Computed values

## Sb substituting for Pd in amorphous Pd$_{80}$Si$_{20}$, mean of the per-site values
RPBE on r2SCAN geometries results
remark: the same calculation in r2SCAN missed its lab check; a learned potential made the glass; some hops differ from the host atom's; sites were chosen for an easy hop of the host's atom
E$_a$(vacancy hop) − E$_a$(Pd self-hop), from barrier difference minus vacancy binding: -0.30 eV